First-principles data

Crystal, Space group, System, Theory, d(Ga–As) of the most stretched bond at shear strain γ = 17.5% [Å], d(Ga–As) of the most stretched bond at shear strain γ = 21% [Å], d(Ga–As) of the most stretched bond at shear strain γ = 24.5% [Å], d(Ga–As) of the most stretched bond at shear strain γ = 28% [Å], d(Ga–As) of the most stretched bond at shear strain γ = 31.5% [Å], d(Ga–As) of the most stretched bond at shear strain γ = 35% [Å]
gallium(III) arsenide (GaAs), "F4̄3m, cubic", "ordered C-for-Ga substitution (1 per 8 Ga sites), neutral Ga₇CAs₈ supercell, space group F4̄3m, (111)[112̄] shear, all other stress components relaxed", r2SCAN meta-GGA, 2.521, 2.537, 2.561, 2.598, 2.647, 2.720